[RPBE] Al2O3 (space group No. 167), corundum structure, uniaxial tension along [0001], all other stress components relaxed (remark: the same calculation in r2SCAN missed its lab check; in r2SCAN an instability sets in before the peak): ideal tensile strength (ITS, first local maximum in true stress) = 53.2 GPa